Calculated properties

- beta-Ga2O3 (C2/m), Si on Ga's site next to a vacancy of Ga, in its lowest form at each charge: DD-r2SCAN (remark: not checked against measurements) lowest principal value of the elastic dipole tensor for q = -2, E_F = E_VBM (positive = expansive) -21.6 eV, intermediate principal component of the defect elastic dipole in charge state -2, Fermi energy at the valence-band maximum, positive for a defect that expands the host -1.9 eV, largest principal elastic dipole component, q = -2, Fermi level referenced to and set at the VBM (positive sign for lattice dilation) 2.4 eV
- θ-Al2O3 (C2/m), Mg on Al's site next to a vacancy of Al, in the lowest form on its migration path: GGA-PBEsol (remark: a rival form or path lies close; the pair may not be bound; not checked against measurements) lowest principal value of the elastic dipole tensor for q = -4, E_F = E_VBM (positive = expansive) -6.7 eV, intermediate principal component of the defect elastic dipole in charge state -4, Fermi energy at the valence-band maximum, positive for a defect that expands the host 8.2 eV, largest principal elastic dipole component, q = -4, Fermi level referenced to and set at the VBM (positive sign for lattice dilation) 16.8 eV
- monoclinic ZnGaInO4 (P2/m), H_{i}-N_{O} complex, ordered cation arrangement, most stable geometry at each charge q: r²SCAN (remark: not checked against measurements) algebraically smallest eigenvalue of P_ij, the elastic dipole tensor, in the 0 charge state (positive if the crystal expands) 3.4 eV, intermediate principal elastic dipole component, charge 0 (sign convention: positive = expansive) 3.9 eV, largest principal value of the elastic dipole tensor in charge state 0 (positive for lattice expansion) 6.7 eV
- wurtzite AlN (P63mc), Au_{Al}, lowest formation energy configuration for each q: DD-r2SCAN (remark: not checked against measurements) lowest principal value of the elastic dipole tensor for q = -2, E_F = E_VBM (positive = expansive) 5.1 eV, intermediate principal component of the defect elastic dipole in charge state -2, Fermi energy at the valence-band maximum, positive for a defect that expands the host 22.7 eV, largest principal elastic dipole component, q = -2, Fermi level referenced to and set at the VBM (positive sign for lattice dilation) 22.7 eV